When HgGa2S2 (space group C2/m) is calculated with r2SCAN+rVV10, the net magnetization is 0.00 Bohr magnetons per atom. We ran r2SCAN+U on monoclinic BiVO4 (space group P21/c) and found that its net magnetization is 0.00 Bohr magnetons per atom. When rhombohedral TiNb3O6 (space group R-3) is calculated with HSE06, the net magnetization is 0.00 Bohr magnetons per atom. We ran r2SCAN on cubic FeAl3N4 (space group P-43m) and found that its net magnetization is 0.00 Bohr magnetons per atom. When w-BAs is calculated with r2SCAN, the net magnetization is 0.00 Bohr magnetons per atom. We ran HSE06 on cubic Cs2Pb2O3 (space group I213) and found that its net magnetization is 0.00 Bohr magnetons per atom. When cubic MgIr2Se4 (space group Fd-3m) is calculated with r2SCAN, the net magnetization is 0.00 Bohr magnetons per atom. We ran r2SCAN+U on rhombohedral Cu6AlTa7O22 (space group R-3) and found that its net magnetization is 0.00 Bohr magnetons per atom. When tetragonal Y2ZnO2 (space group I4/mmm) is calculated with r2SCAN, the net magnetization is 0.00 Bohr magnetons per atom. We ran HSE06 on trigonal BaZn2P2 (space group P-3m1) and found that its net magnetization is 0.00 Bohr magnetons per atom. We ran r2SCANh on Cs4TlZr7Ti4Nb7O42 (space group P1) and found that its net magnetization is 0.00 Bohr magnetons per atom. We ran r2SCAN on trigonal AgBiS2 (space group P3121) and found that its net magnetization is 0.00 Bohr magnetons per atom. When monoclinic LiAlW2Si3N8 (space group Pm) is calculated with r2SCAN, the net magnetization is 0.00 Bohr magnetons per atom. We ran r2SCAN on cubic NiGaSi (space group F-43m) and found that its net magnetization is 0.00 Bohr magnetons per atom. We ran r2SCAN+rVV10 on cubic ZrAs (space group Fm-3m) and found that its net magnetization is 0.00 Bohr magnetons per atom. When orthorhombic ordered Cd0.5Zn0.5As2 (space group F222) is calculated with r2SCANh, the net magnetization is 0.00 Bohr magnetons per atom. When tetragonal ordered Ba0.8Sr0.2O (space group I4/m) is calculated with r2SCAN, the net magnetization is 0.00 Bohr magnetons per atom. We ran r2SCAN+D4 on La2HPO2 (space group Cm) and found that its net magnetization is 0.00 Bohr magnetons per atom. We ran HSE06 on tetragonal HgAl2SnP4 (space group I-4) and found that its net magnetization is 0.00 Bohr magnetons per atom. We ran r2SCAN on monoclinic Bi3S4Cl (space group P21/m) and found that its net magnetization is 0.00 Bohr magnetons per atom. We ran r2SCAN+U on KPb2Mg2V3O12 (space group I41/acd) and found that its net magnetization is 0.00 Bohr magnetons per atom. When trigonal SbSi3Te6 (space group P-31m) is calculated with HSE06+D3, the net magnetization is 0.00 Bohr magnetons per atom. We ran vdW-DF-cx on rhombohedral GeSbTe3 (space group R3m) and found that its net magnetization is 0.00 Bohr magnetons per atom. We ran r2SCAN on orthorhombic V4SiC2 (space group Cmcm) and found that its net magnetization is 0.00 Bohr magnetons per atom. We ran r2SCAN on cubic Sr2AlGeO6 (space group Fm-3m) (remark: the magnetic order is undecided) and found that its net magnetization is 0.08 Bohr magnetons per atom. We ran r2SCAN+rVV10 on rhombohedral Bi8Te9 (space group R-3m) and found that its net magnetization is 0.00 Bohr magnetons per atom. We ran r2SCAN on NaCaI3 (space group Fddd) and found that its net magnetization is 0.00 Bohr magnetons per atom. When tetragonal Ga2GeTe4 (space group I4) is calculated with r2SCAN+rVV10, the net magnetization is 0.00 Bohr magnetons per atom. We ran r2SCAN+rVV10 on ZrTeSe2 (space group Pm) and found that its net magnetization is 0.00 Bohr magnetons per atom. We ran HSE06 on tetragonal Li2BiAuO4 (space group I4/mcm) and found that its net magnetization is 0.00 Bohr magnetons per atom. We ran r2SCAN on NaAuO2 (space group I41/amd) and found that its net magnetization is 0.00 Bohr magnetons per atom. When cubic K3Sb (space group Fm-3m) is calculated with r2SCANh, the net magnetization is 0.00 Bohr magnetons per atom.